Calculated properties

adsorbed Co(CH3N(CH2)CH2CH2N(CH3)CH3) fragment on the Si-terminated (111) facet of CoSi2 | rev-vdW-DF2 (remark: this method missed its lab check) | reaction energy to form it from solid cobalt and gaseous CH4, NH3 and H2: 4.18 eV
CH3C(CH2)C(CH3)CH3/Ru(0001) | r2SCAN+rVV10//rev-vdW-DF2 (remark: the same calculation in rev-vdW-DF2 missed its lab check) | formation energy (reference species: CH4(g), H2(g)): 3.52 eV
single Cl-for-O substitution in an amorphous oxide with cation composition In:Ga:Zn = 1:3:2, O site coordinated by one Ga (1.85 Å), two In (2.06, 2.12 Å) and one Zn (2.47 Å) in the pristine host, Fermi level at CBM, relative to ½Cl2 and ½O2 | HSE (remark: a learned potential made the glass; not checked against measurements; one site in one model; includes a lasting rearrangement of the glass) | formation energy in charge state -1: 2.50 eV
NH2NH adsorbed on the Ir(111) surface precovered with 3.9 × 10^14 NH/cm², supercell area of 1.03 nm² | RPBE//rev-vdW-DF2 (remark: the same calculation in rev-vdW-DF2 missed its lab check on clean surfaces; the layer has a lower arrangement that the search missed; the search may have missed a lower arrangement of the layer) | formation energy (reference species: NH3(g), H2(g)): 2.25 eV | change in adsorption energy relative to the clean surface (positive = weaker binding): 0.84 eV
a-Ga-Zn-O (Ga:Zn = 1:1) containing an Cl_i defect, at a site where it rests at charge -1 as a chloride ion, with Cl bonded to Zn at 2.49 Å, Zn at 2.54 Å, Zn at 2.54 Å, Zn at 2.66 Å, Fermi level at the conduction band minimum, against ½Cl2 | HSE06 (relaxed in HSE06) (remark: a learned potential made the glass; not checked against measurements; one site in one model; includes a lasting rearrangement of the glass) | formation energy in charge state -1: -1.01 eV
SiHF2 adspecies on the Si termination of NiSi2(111) | optB88-vdW//rev-vdW-DF2 (remark: the same calculation in rev-vdW-DF2 missed its lab check) | ΔE_form with HF, SiH4 and H2 gases as the energy reference: -3.19 eV
cyclo-CH(SiH)CHCHCHCH adsorption structure on NiSi(111) with Ni/Si surface termination | optB88-vdW//rev-vdW-DF2 (remark: the same calculation in rev-vdW-DF2 missed its lab check) | ΔE_form with SiH4, CH4 and H2 gases as the energy reference: 4.37 eV
Rh(CF3C(O)CC(CF3)O)(CO)2 adsorbed on the Rh(111) surface | optB88-vdW//rev-vdW-DF2 (remark: the same calculation in rev-vdW-DF2 missed its lab check) | ΔE_f (vs. Rh(s), CH4(g), H2O(g), HF(g), H2(g)): 11.03 eV
fluorine substituting for oxygen in amorphous indium gallium oxide with In:Ga = 3:1, E_F = E_C, relative to ½F2 and ½O2, O site with In neighbors at 2.15, 2.16, 2.17 and 2.21 Å in the pristine host | r²SCAN (remark: a learned potential made the glass; not checked against measurements; one site in one model) | formation energy in charge state +1: -0.80 eV
interstitial F in amorphous In-Ga-Zn oxide (In:Ga:Zn = 4:1:1), at a site where it rests at charge -1 as a fluoride ion, with F bonded to In at 2.16 Å, In at 2.27 Å, Zn at 2.41 Å, Fermi level at the conduction band minimum, against ½F2 | HSE (remark: a learned potential made the glass; not checked against measurements; one site in one model) | formation energy in charge state -1: -3.14 eV
single N-for-O substitution in an amorphous oxide with cation composition In:Ga:Zn = 2:2:1, O site, bond lengths before defect formation: 1.84 Å to Ga, 2.02 Å to Zn, 2.09 Å to In, ε_F at CBM, vs. ½N2 and ½O2 | HSE (remark: a learned potential made the glass; not checked against measurements, and a related check on crystals missed; one site in one model) | formation energy in charge state +1: 5.48 eV | formation energy in charge state -1: 4.23 eV
H_i near the interfaces of HfO2 with a SiO2 interlayer on Si(110), 5.2 Å into the amorphous HfO2 from interface 3, the second interface of SiO2 with HfO2, bonded to 1 O at charge +1, bonded to 2 Hf at charge -1, Fermi level at the VBM of Si, against H2 molecules | r²SCAN (remark: one site in one model; not checked against measurements) | defect formation energy in charge state +1: -0.16 eV